Calculated properties

1. tetragonal W2ScGe (space group I4_1/amd): r2SCAN meta-GGA density ρ 11.64 g/cm³, decomposition energy (negative if stable) 205 meV per atom, cohesive energy (E_coh) 6.20 eV/atom, DOS at the Fermi level 0.54 per eV per atom
2. orthorhombic Ga8C (space group Fmm2): r2SCAN meta-GGA density ρ 5.75 g/cm³, decomposition energy (negative if stable) 34 meV per atom, cohesive energy (E_coh) 3.34 eV/atom, DOS at the Fermi level 0.14 per eV per atom